* ScZn2 in P63/mmc, #194, (10-11) facet, top layer a half-occupied layer of Zn, then ScZn: DFT (r2SCAN) work function Φ 3.45 eV
* orthorhombic AgInS2, S-site F, 4a (0.09, 0.13, 0.38): r²SCAN with HSE06 band edges (remark: further charges may be stable) (+1/−1) charge transition level above the VBM 1.52 eV, (+1/−1) charge transition level below the CBM 0.08 eV